formula & space group & functional & remark & E$_{f}$ [eV/atom] \\
\hline
Al$_{2}$La$_{2}$Se$_{3}$S & Pm & vdW-DF-C09 & doubtful: it includes the strain energy of another functional's geometry & -1.5 \\
CdAg$_{2}$TiS$_{4}$ (cadmium silver titanium sulfide) & I$\bar{4}$ & r2SCAN+D3(BJ)-ATM & - & -0.8 \\
V-Nb-Mo compound VNbMo$_{6}$ & Amm2 & PET-OMAD-S (machine-learned potential) & - & -0.1 \\
YAlSi (yttrium aluminum silicide) & P4/nmm & rSCAN & doubtful: it includes the strain energy of another functional's geometry & -0.6 \\